Computed values

Ti2Rh [#139], (001)-plane biaxial strain: -3.6% by r2SCAN (remark: doubtful: the average over energy may be far from the value at the Fermi level itself, and can even change the other way) => density of states N(E) averaged over approximately E_F ± 0.2 eV 0.427 states/eV per atom
Ta3W5 [#65] by HISS => density of states N(E) averaged over approximately E_F ± 0.2 eV 0.550 states/eV per atom
CaPd2Sb [#166] by LDA+SOC => density of states N(E) averaged over approximately E_F ± 0.2 eV 0.445 states/eV per atom, mean Fermi speed 6.207 10⁵ m/s
C54 TiGe2, (001)-plane biaxial strain: -1% by HSE06 => density of states N(E) averaged over approximately E_F ± 0.2 eV 0.279 states/eV per atom, ΔE vs. the undeformed cell 2.051 meV atom⁻¹, mean in-plane normal stress in the tension-positive convention -2.204 GPa
ScTiP2 [#166], under an applied pressure of 5 GPa by r2SCAN => density of states N(E) averaged over approximately E_F ± 0.2 eV 0.483 states/eV per atom, mean Fermi speed 4.648 10⁵ m/s
TaAlC2 [#123], constrained to the HfAlC2 lattice by PBEsol => density of states N(E) averaged over approximately E_F ± 0.2 eV 0.258 states/eV per atom, mean Fermi speed 4.831 10⁵ m/s
Ba2IrZnN [#123], +2% strain along the [110] axis, no transverse cell relaxation by r2SCAN => density of states N(E) averaged over approximately E_F ± 0.2 eV 0.459 states/eV per atom, ΔE vs. the undeformed cell 2.131 meV atom⁻¹, uniaxial stress (+ tensile, − compressive) 1.297 GPa
CaPt3Si [#107] by PBEsol => density of states N(E) averaged over approximately E_F ± 0.2 eV 0.267 states/eV per atom, isotropic shear modulus μ (Hill approximation) 58.67 GPa, E_Hill 156.7 GPa, single-crystal elastic constant C11 208.2 GPa, single-crystal elastic constant C12 124.5 GPa, single-crystal elastic constant C13 126.0 GPa
Ta5Fe [#65] by SCAN+rVV10 => density of states N(E) averaged over approximately E_F ± 0.2 eV 0.689 states/eV per atom
Co4NiAu [#123] by LDA => density of states N(E) averaged over approximately E_F ± 0.2 eV 1.022 states/eV per atom, DOS spin polarization near E_F -65.13 %, maximum site-projected spin moment 1.622 Bohr magnetons
CrRh4 [#87], -0.5% uniaxial strain parallel to [100] by r2SCAN => density of states N(E) averaged over approximately E_F ± 0.2 eV 0.946 states/eV per atom, DOS spin polarization near E_F 24.88 %, maximum site-projected spin moment 2.840 Bohr magnetons, ΔE vs. the undeformed cell 0.310 meV atom⁻¹, uniaxial stress (+ tensile, − compressive) -1.462 GPa
Ir3Cu [#123] by HISS => density of states N(E) averaged over approximately E_F ± 0.2 eV 0.490 states/eV per atom, mean Fermi speed 6.999 10⁵ m/s, isotropic shear modulus μ (Hill approximation) 177.6 GPa, E_Hill 447.1 GPa, single-crystal elastic constant C11 623.9 GPa, single-crystal elastic constant C12 156.9 GPa
Sb4AlP4As [I-4m2], on the lattice of In4AlP4As by SCAN+rVV10 (remark: doubtful) => density of states N(E) averaged over approximately E_F ± 0.2 eV 0.390 states/eV per atom
BaInAu2Zn [I-4m2] by r²SCAN-L => density of states N(E) averaged over approximately E_F ± 0.2 eV 0.534 states/eV per atom
YCoC2 [#38] by r2SCAN => density of states N(E) averaged over approximately E_F ± 0.2 eV 0.357 states/eV per atom, mean Fermi speed 2.340 10⁵ m/s, isotropic shear modulus μ (Hill approximation) 102.6 GPa, E_Hill 258.5 GPa, Voigt-Reuss-Hill Poisson ratio ν_VRH 0.259, speed of sound (longitudinal, polycrystalline) 7.271 km s⁻¹
PtAg3 [#221] by vdW-DF2 (remark: doubtful) => density of states N(E) averaged over approximately E_F ± 0.2 eV 0.274 states/eV per atom